First-principles data

Compound; System; Method; Remark; Energy ΔE relative to a phase-separated mixture of 0.937 CaO (B1) and 0.063 BeO (B4) [meV per formula unit]
rocksalt CaO with 1 Ca replaced by Be in a supercell of 16 formula units; stress-free; DFT (LDA); not checked against measurements; 123.2